GGA-PBEsol gives a neutral C interstitial in Sc8CS4 in R-3m (26-atom cell, from the pure elements) a formation enthalpy of -1.7 eV. LDA gives a neutral Zn monovacancy in Ag₂Mg₅Zn in Pbam (relative to the pure elements, supercell of 32 atoms) (remark: doubtful: it includes the strain energy of another functional's geometry) a formation enthalpy of 0.3 eV. optB88-vdW gives a neutral Ru monovacancy in Al₃RhRu₂ in P4/mmm (relative to the pure elements, supercell of 24 atoms) (remark: doubtful: it includes the strain energy of another functional's geometry) a formation enthalpy of 1.1 eV. SCAN+rVV10 gives a neutral Ag monovacancy in AgAl₃Ti₂ in Amm2 (relative to the pure elements, supercell of 36 atoms) (remark: doubtful: it includes the strain energy of another functional's geometry) a formation enthalpy of 2.0 eV. r2SCAN+D3(BJ) gives neutral Se on the Pt site (site 3 of 3) in Pt₃Se₈Sn in P2/m (relative to the pure elements, supercell of 24 atoms) a formation enthalpy of 2.0 eV. r²SCAN predicts that a neutral Te-on-S antisite (site 3 of 3) in Pb8S5SeTe2 in P2/m (32-atom cell, from the pure elements) has a formation enthalpy of 0.3 eV. GGA-PBEsol gives a neutral Al self-interstitial in AlMoO₈Sr₄ in Cmmm (relative to the pure elements, supercell of 28 atoms) a formation enthalpy of 2.3 eV. HSE predicts that neutral Al on the P site (site 2 of 2) in Al₃NP₂ in P6₃mc (relative to the pure elements, supercell of 48 atoms) (remark: doubtful: it includes the strain energy of another functional's geometry) has a formation enthalpy of 4.1 eV.